{"formula": "ordered WS0.5Se1.5", "sg": "P3m1, no. 156", "case": "neutral Se on the W site (next to 6 Se), relative to the pure elements, supercell of 24 atoms", "xc": "PBE+D3(BJ)", "formation energy [eV]": 5.04}
{"formula": "ordered Ge0.1Si0.9", "sg": "P1, no. 1", "case": "neutral Si-site vacancy (site 3 of 9), 30-site supercell, μ_Ge at the Ge-rich limit", "xc": "PET-MAD-S 1.6 (machine-learned potential)", "formation energy [eV]": 3.25}
{"formula": "Si2CGe", "sg": "P-4m2", "case": "neutral F interstitial, 32-atom cell, from the pure elements", "xc": "PBE", "remark": "doubtful: it includes the strain energy of another functional's geometry", "formation energy [eV]": -1.32}
{"formula": "W2Mo2S3Se5", "sg": "P3m1, no. 156", "case": "neutral S on the Mo site (next to 6 Se), relative to the pure elements, supercell of 36 atoms", "xc": "PBE+D3(BJ)", "formation energy [eV]": 4.79}
{"formula": "defect chalcopyrite cadmium aluminum selenide", "case": "neutral Cd self-interstitial, relative to the pure elements, supercell of 35 atoms", "xc": "LAK", "remark": "doubtful: it includes the strain energy of another functional's geometry", "formation energy [eV]": 3.91}
{"formula": "NbMoAs2", "sg": "P-3m1", "case": "neutral As vacancy (site 2 of 2), 32-atom cell, from the pure elements", "xc": "TPSS", "remark": "doubtful: it includes the strain energy of another functional's geometry", "formation energy [eV]": 3.20}
{"formula": "Mo2S2TeSe", "sg": "P3m1, no. 156", "case": "neutral Se-site vacancy (site 2 of 2), relative to the pure elements, supercell of 36 atoms", "xc": "rev-vdW-DF2", "formation energy [eV]": 2.98}
{"formula": "Bi4O4Cl3Br", "sg": "Amm2", "case": "neutral Br interstitial, 24-atom cell, from the pure elements", "xc": "PBE", "formation energy [eV]": 1.98}
{"formula": "stishovite (silicon(IV) oxide)", "case": "neutral Si-site vacancy, 24-site supercell, μ_Si at the Si-rich limit", "xc": "PBE", "remark": "doubtful: it includes the strain energy of another functional's geometry", "formation energy [eV]": 13.63}
{"formula": "HfTiZr2O8", "sg": "I-42m, no. 121", "case": "neutral Ti on the Zr site, relative to the pure elements, supercell of 48 atoms", "xc": "BLYP", "remark": "doubtful: it includes the strain energy of another functional's geometry", "formation energy [eV]": 1.07}
{"formula": "SmSI-type hafnium chloronitride", "case": "neutral Cl-site vacancy, relative to the pure elements, supercell of 24 atoms", "xc": "SevenNet-l3i5 (machine-learned potential)", "remark": "doubtful: it includes the strain energy of another functional's geometry", "formation energy [eV]": 3.12}
{"formula": "HfZrTiN3", "sg": "P3m1, no. 156", "case": "neutral Ti-site vacancy, relative to the pure elements, supercell of 24 atoms", "xc": "r2SCAN", "remark": "doubtful: it includes the strain energy of another functional's geometry", "formation energy [eV]": 2.88}
{"formula": "TaWMo", "sg": "I4mm, no. 107", "case": "neutral Ta-site vacancy, relative to the pure elements, supercell of 27 atoms", "xc": "r2SCAN", "formation energy [eV]": 5.22}
{"formula": "AuCuAl4", "sg": "I422, no. 97", "case": "neutral Cu on the Au site, relative to the pure elements, supercell of 24 atoms", "xc": "SevenNet-0 (machine-learned potential)", "formation energy [eV]": 0.33}
{"formula": "TaMo3S6Se2", "sg": "Imm2", "case": "neutral S vacancy (next to 3 Mo), 24-atom cell, from the pure elements", "xc": "PBE+D3(BJ)", "formation energy [eV]": 3.54}
{"formula": "In2Al2Se3Te3", "case": "neutral Te on the Se site (next to 1 Al and 2 In) in a sheet, relative to the pure elements, supercell of 20 atoms", "xc": "SevenNet-l3i5 (machine-learned potential)", "formation energy [eV]": 0.64}
{"formula": "MgHgZnTe3", "sg": "P3m1, no. 156", "case": "neutral Mg on the Zn site, relative to the pure elements, supercell of 24 atoms", "xc": "LDA", "remark": "doubtful: it includes the strain energy of another functional's geometry", "formation energy [eV]": -1.08}
{"formula": "Mg2TiSiO6", "sg": "Cm, no. 8", "case": "neutral Mg-site vacancy (6-fold site), relative to the pure elements, supercell of 30 atoms", "xc": "SevenNet-l3i5+D3(BJ) (machine-learned potential)", "formation energy [eV]": 7.83}
{"formula": "ordered Ta0.5Nb0.5Al3", "sg": "P4/mmm, no. 123", "case": "neutral Al-site vacancy (next to 8 Al and 4 Nb), relative to the pure elements, supercell of 32 atoms", "xc": "PBEsol", "remark": "doubtful: it includes the strain energy of another functional's geometry", "formation energy [eV]": 2.35}
{"formula": "NbWAlC", "sg": "P-6m2, no. 187", "case": "neutral Nb on the W site, relative to the pure elements, supercell of 32 atoms", "xc": "SCAN", "remark": "doubtful: it includes the strain energy of another functional's geometry", "formation energy [eV]": -1.37}
{"formula": "GeBi3SbTe7", "sg": "P3m1, no. 156", "case": "neutral Sb self-interstitial, relative to the pure elements, supercell of 36 atoms", "xc": "LDA", "remark": "doubtful: it includes the strain energy of another functional's geometry", "formation energy [eV]": 1.30}
{"formula": "HfTa2NbC4", "sg": "C2/m, no. 12", "case": "neutral Nb on the Ta site, relative to the pure elements, supercell of 32 atoms", "xc": "r2SCAN", "formation energy [eV]": 0.12}
{"formula": "Na6AsPS8", "sg": "P-4, no. 81", "case": "neutral As on the S site (next to 1 P), relative to the pure elements, supercell of 32 atoms", "xc": "LAK", "remark": "doubtful: it includes the strain energy of another functional's geometry", "formation energy [eV]": 2.54}
{"formula": "ordered In0.4Al0.6As", "sg": "Cm, no. 8", "case": "neutral Al-site vacancy (site 1 of 3), relative to the pure elements, supercell of 30 atoms", "xc": "PBEsol", "remark": "doubtful", "formation energy [eV]": 3.01}
{"formula": "In2Ga4P3Sb3", "sg": "Pmm2, no. 25", "case": "neutral Ga-site vacancy (next to 4 P), relative to the pure elements, supercell of 24 atoms", "xc": "PBE", "remark": "doubtful: it includes the strain energy of another functional's geometry", "formation energy [eV]": 2.85}
{"formula": "magnesium aluminium oxide spinel", "sg": "Fd-3m, no. 227", "case": "neutral O-site vacancy, relative to the pure elements, supercell of 28 atoms", "xc": "PBE", "formation energy [eV]": 6.61}
{"formula": "HfZr3Si4S4", "sg": "I4mm", "case": "neutral Zr vacancy (site 2 of 2), 24-atom cell, from the pure elements", "xc": "r2SCAN", "remark": "doubtful", "formation energy [eV]": 4.99}
{"formula": "TiSnSSe3", "sg": "P3m1, no. 156", "case": "neutral H interstitial, relative to the pure elements, supercell of 24 atoms", "xc": "PET-OMat-S+D3(BJ) (machine-learned potential)", "formation energy [eV]": 0.10}
{"formula": "In2Ga3N5", "sg": "R3m", "case": "neutral N vacancy (site 1 of 5), 30-atom cell, from the pure elements", "xc": "SevenNet-l3i5 (machine-learned potential)", "formation energy [eV]": 1.26}
{"formula": "ordered Ti0.75Zr0.25O2", "sg": "Pmm2, no. 25", "case": "neutral Zr-site vacancy, relative to the pure elements, supercell of 48 atoms", "xc": "MACE-MPA-0+D3(BJ) (machine-learned potential)", "formation energy [eV]": 13.19}
{"formula": "LaAuGe", "sg": "P63mc", "case": "neutral La vacancy, 24-atom cell, from the pure elements", "xc": "SevenNet-0 (machine-learned potential)", "remark": "doubtful", "formation energy [eV]": 3.19}
{"formula": "MgZnAl4O8", "sg": "F-43m, no. 216", "case": "neutral Li interstitial, relative to the pure elements, supercell of 28 atoms", "xc": "PBE", "remark": "doubtful: it includes the strain energy of another functional's geometry", "formation energy [eV]": 3.62}